Computed values

formula & system & theory & remark & result \\
\hline
metathesis reaction Ga(C$_{2}$H$_{5}$)$_{3}$(g) + SiH$_{3}$N(CH$_{3}$)$_{2}$(g) → Ga(N(CH$_{3}$)$_{2}$)(C$_{2}$H$_{5}$)$_{2}$(g) + SiH$_{3}$CH$_{2}$CH$_{3}$(g) & - & r2SCAN-D4//ωB97X-D3(BJ) & not checked against measurements & enthalpy of the singlet transition state relative to the separated reactants at 298 K 43.2 kJ mol⁻¹ \\
Al(C$_{2}$H$_{4}$)(C$_{2}$H$_{5}$)$_{2}$ + OH abstraction channel of the gas-phase O + Al(C$_{2}$H$_{5}$)$_{3}$ reaction & - & PBE0-D3(BJ)//ωB97X-D3(BJ) & the same calculation in ωB97M-V missed its lab check on activation energies; the saddle lies below the separated products & enthalpy of activation at 298 K (triplet pathway, from separated reactants) -174.8 kJ mol⁻¹ \\
gas-phase abstraction Ru(cymene)(chd) + OH → Ru(cyclo[CH2CHCHCHCHCH])(cymene) + H2O & chd: 1,3-cyclohexadiene, cymene: p-cymene & PW6B95-D3(BJ)//ωB97X-D3(BJ) & the same calculation in ωB97M-V missed its lab check on activation energies & activation enthalpy at 298 K relative to the separated reactants on the doublet surface -19.5 kJ mol⁻¹ \\
protolytic ligand substitution of AlH(CH$_{3}$)$_{2}$(g) with CH$_{3}$CH(CH$_{3}$)OH(g) that produces Al(CH$_{3}$CH(CH$_{3}$)O)(CH$_{3}$)$_{2}$(g) and releases H$_{2}$(g) & - & PBE0-D3(BJ)//ωB97X-D3(BJ) & the same calculation in ωB97M-V missed its lab check on activation energies & enthalpy of the singlet transition state relative to the separated reactants at 298 K -45.2 kJ mol⁻¹ \\
gas-phase reaction of VOCl$_{3}$ with CH$_{3}$CH(CH$_{3}$)OH giving VO(CH$_{3}$CH(CH$_{3}$)O)Cl$_{2}$ and HCl & - & CCSD(T)//ωB97X-D3(BJ) & the same calculation in ωB97M-V missed its lab check on activation energies; its basis overbinds saddles with such heavy atoms, so the barrier is probably too low & enthalpy of the singlet transition state relative to the separated reactants at 298 K 25.8 kJ mol⁻¹ \\
the gas-phase protolysis HfF3I + HI → HfF2I2 + HF & - & r2SCAN-D4//ωB97X-D3(BJ) & the same calculation in ωB97M-V missed its lab check on activation energies; the saddle lies below the separated products & enthalpy of the singlet transition state relative to the separated reactants at 298 K 20.5 kJ mol⁻¹ \\
Ga(CH$_{3}$CH)(C$_{2}$H$_{5}$)$_{2}$ + HCl abstraction channel of the gas-phase Cl + Ga(C$_{2}$H$_{5}$)$_{3}$ reaction & - & PBE0-D3(BJ)//ωB97X-D3(BJ) & the same calculation in ωB97M-V missed its lab check on activation energies; the saddle lies below the separated products & activation enthalpy at 298 K relative to the separated reactants on the doublet surface -75.4 kJ mol⁻¹ \\
gas-phase protolysis Ta((CH3)3CN)(N(CH3)2)3 + N2H4 → Ta((CH3)3CN)(N(CH3)2)2(NH2NH) + HN(CH3)2 & - & ωB97M-V//ωB97X-D3(BJ) & this method missed its lab check on activation energies & enthalpy of the singlet transition state relative to the separated reactants at 298 K 3.5 kJ mol⁻¹ \\
gas-phase ligand exchange NiCl$_{2}$ + HN(CH$_{3}$)$_{2}$ → Ni(N(CH$_{3}$)$_{2}$)Cl + HCl & - & PW6B95-D3(BJ)//ωB97X-D3(BJ) & the same calculation in ωB97M-V missed its lab check on activation energies; the saddle lies below the separated products & enthalpy of activation at 298 K (triplet pathway, from separated reactants) 45.8 kJ mol⁻¹ \\
the gas-phase protolysis IrCl3 + (CH3)2NNH2 → Ir(CH3N(CH3)NH)Cl2 + HCl & - & PBE0-D3(BJ)//ωB97X-D3(BJ) & the same calculation in ωB97M-V missed its lab check on activation energies; strong spin-orbit coupling is left out & enthalpy of activation at 298 K (triplet pathway, from separated reactants) -75.2 kJ mol⁻¹ \\
gas-phase conversion of RuOClF$_{3}$ to RuOCl$_{2}$F$_{2}$ via protonolysis by HCl with release of HF & - & PBE0-D3(BJ)//ωB97X-D3(BJ) & the same calculation in ωB97M-V missed its lab check on activation energies & enthalpy of the singlet transition state relative to the separated reactants at 298 K 27.6 kJ mol⁻¹ \\
gas-phase silylation Pt(MeCp)(CH3)3 + Si2Cl6 → Pt(SiCl3)(MeCp)(CH3)2 + SiCl3CH3 & - & PBE0-D3(BJ)//ωB97X-D3(BJ) & not checked against measurements; part of the path wasn't followed, so the barrier may be higher; a far lower saddle may exist & enthalpy of the singlet transition state relative to the separated reactants at 298 K 193.8 kJ mol⁻¹ \\
gas-phase metathesis (C5H5)2MoH2 + TiCl$_{4}$ → (C5H5)2MoHCl + TiHCl$_{3}$ & - & r2SCAN-D4//ωB97X-D3(BJ) & not checked against measurements; the saddle lies below the separated products & enthalpy of the singlet transition state relative to the separated reactants at 298 K 86.2 kJ mol⁻¹ \\
the gas-phase protolysis HfI4 + CH3SH → Hf(CH3S)I3 + HI & - & PBE0-D3(BJ)//ωB97X-D3(BJ) & the same calculation in ωB97M-V missed its lab check on activation energies & enthalpy of the singlet transition state relative to the separated reactants at 298 K 50.9 kJ mol⁻¹ \\
the gas-phase protolysis Si(CH3)4 + HI → SiI(CH3)3 + CH4 & - & r2SCAN-D4//ωB97X-D3(BJ) & the same calculation in ωB97M-V missed its lab check on activation energies & enthalpy of the singlet transition state relative to the separated reactants at 298 K 123.0 kJ mol⁻¹ \\
exchange reaction SnCl$_{2}$(g) + SiH$_{2}$Cl$_{2}$(g) → SnHCl(g) + SiHCl$_{3}$(g) & - & ωB97M-V//ωB97X-D3(BJ) & not checked against measurements & enthalpy of the singlet transition state relative to the separated reactants at 298 K 63.1 kJ mol⁻¹ \\
gas-phase oxygen transfer Ir(acac)(cod) + N2O → IrO(acac)(cod) + N2 & acac: acetylacetonate, cod: 1,5-cyclooctadiene & PBE0-D3(BJ)//ωB97X-D3(BJ) & the same calculation in ωB97M-V missed its lab check on activation energies; strong spin-orbit coupling is left out; a far lower saddle may exist & enthalpy of activation at 298 K (triplet pathway, from separated reactants) 163.4 kJ mol⁻¹ \\
gas-phase conversion of HfCl$_{2}$F$_{2}$ to HfClF$_{3}$ via protonolysis by HF with release of HCl & - & r2SCAN-D4//ωB97X-D3(BJ) & the same calculation in ωB97M-V missed its lab check on activation energies; the saddle lies below the separated products & enthalpy of the singlet transition state relative to the separated reactants at 298 K -25.8 kJ mol⁻¹ \\
gas-phase protolysis ScCp2Cl + N2H4 → Sc(NH2NH)CpCl + CpH & - & r2SCAN-D4//ωB97X-D3(BJ) & the same calculation in ωB97M-V missed its lab check on activation energies; the saddle lies below the separated products & enthalpy of the singlet transition state relative to the separated reactants at 298 K 23.0 kJ mol⁻¹ \\
the gas-phase reaction Hf(MeCp)2(CH3)2 + Si(OH)(CH3)(OSiH3)2 → Hf(OSi(CH3)(OSiH3)2)(MeCp)(CH3)2 + MeCpH & second reactant: a molecular model of a silanol beside a methyl; surface modeled: a low-k organosilicate; MeCpH: 1-methylcyclopentadiene & PBE0-D3(BJ)//ωB97X-D3(BJ) & not checked against measurements; part of the path wasn't followed, so the barrier may be higher & enthalpy of the singlet transition state relative to the separated reactants at 298 K 41.1 kJ mol⁻¹ \\
the gas-phase protolysis Ta(CH3)3Cl2 + HCOOH → Ta(HCOO)(CH3)3Cl + HCl & - & CCSD(T)//ωB97X-D3(BJ) & the same calculation in ωB97M-V missed its lab check on activation energies; the saddle lies below the separated products; its basis overbinds saddles with such heavy atoms, so the barrier is probably too low & enthalpy of the singlet transition state relative to the separated reactants at 298 K -2.3 kJ mol⁻¹ \\
exchange reaction SiF$_{3}$CH$_{3}$(g) + Al(CH$_{3}$)$_{3}$(g) → SiF$_{2}$(CH$_{3}$)$_{2}$(g) + Al(CH$_{3}$)$_{2}$F(g) & - & r2SCAN-D4//ωB97X-D3(BJ) & not checked against measurements & enthalpy of the singlet transition state relative to the separated reactants at 298 K 39.3 kJ mol⁻¹ \\
gas-phase conversion of MoCl$_{4}$ to Mo(CH$_{3}$S)Cl$_{3}$ via protonolysis by CH$_{3}$SH with release of HCl & - & r2SCAN-D4//ωB97X-D3(BJ) & the same calculation in ωB97M-V missed its lab check on activation energies; the saddle lies below the separated products & enthalpy of activation at 298 K (triplet pathway, from separated reactants) 6.3 kJ mol⁻¹ \\
gas-phase conversion of SiH$_{2}$I$_{2}$ to SiH$_{2}$IOCH(CH$_{3}$)$_{2}$ via protonolysis by CH$_{3}$CH(CH$_{3}$)OH with release of HI & - & ωB97M-V//ωB97X-D3(BJ) & this method missed its lab check on activation energies & enthalpy of the singlet transition state relative to the separated reactants at 298 K 11.0 kJ mol⁻¹ \\
Ti(CH$_{2}$)Cl$_{3}$ + H$_{2}$ abstraction channel of the gas-phase H + Ti(CH$_{3}$)Cl$_{3}$ reaction & - & ωB97M-V//ωB97X-D3(BJ) & this method missed its lab check on activation energies & activation enthalpy at 298 K relative to the separated reactants on the doublet surface 30.9 kJ mol⁻¹ \\
gas-phase conversion of NbF$_{5}$ to NbBrF$_{4}$ via protonolysis by HBr with release of HF & - & r2SCAN-D4//ωB97X-D3(BJ) & the same calculation in ωB97M-V missed its lab check on activation energies; the saddle lies below the separated products & enthalpy of the singlet transition state relative to the separated reactants at 298 K 16.8 kJ mol⁻¹ \\
exchange reaction InH$_{2}$(CH$_{3}$)(g) + SiH$_{4}$(g) → InH$_{3}$(g) + SiH$_{3}$CH$_{3}$(g) & - & CCSD(T)//ωB97X-D3(BJ) & not checked against measurements; its basis overbinds saddles with such heavy atoms, so the barrier is probably too low & enthalpy of the singlet transition state relative to the separated reactants at 298 K 122.5 kJ mol⁻¹ \\
exchange reaction W(CH$_{3}$)$_{6}$(g) + Si$_{2}$H$_{6}$(g) → WH(CH$_{3}$)$_{5}$(g) + CH$_{3}$SiH$_{2}$SiH$_{3}$(g) & - & ωB97M-V//ωB97X-D3(BJ) & not checked against measurements & enthalpy of the singlet transition state relative to the separated reactants at 298 K 56.7 kJ mol⁻¹ \\
gas-phase oxidative addition Rh(C$_{2}$H$_{4}$)$_{2}$(acac) + HF → RhH(C$_{2}$H$_{4}$)$_{2}$(acac)F & acac: acetylacetonate & r2SCAN-D4//ωB97X-D3(BJ) & the same calculation in ωB97M-V missed its lab check on activation energies & enthalpy of the singlet transition state relative to the separated reactants at 298 K 116.1 kJ mol⁻¹ \\
the gas-phase protolysis SiF4 + HBr → SiBrF3 + HF & - & PBE0-D3(BJ)//ωB97X-D3(BJ) & the same calculation in ωB97M-V missed its lab check on activation energies & enthalpy of the singlet transition state relative to the separated reactants at 298 K 148.7 kJ mol⁻¹ \\
gas-phase protolysis Rh(CH2CHCH2)3 + CH3C(O)OH → Rh(CH2CHCH2)2(CH3C(O)O) + CH3CHCH2 & - & PBE0-D3(BJ)//ωB97X-D3(BJ) & the same calculation in ωB97M-V missed its lab check on activation energies; part of the path wasn't followed, so the barrier may be higher & enthalpy of the singlet transition state relative to the separated reactants at 298 K 50.5 kJ mol⁻¹ \\
gas-phase abstraction Pt(CH3)3Cp + CH3 → Pt(CH2)(CH3)2Cp + CH4 & - & ωB97M-V//ωB97X-D3(BJ) & this method missed its lab check on activation energies & activation enthalpy at 298 K relative to the separated reactants on the doublet surface 46.0 kJ mol⁻¹ \\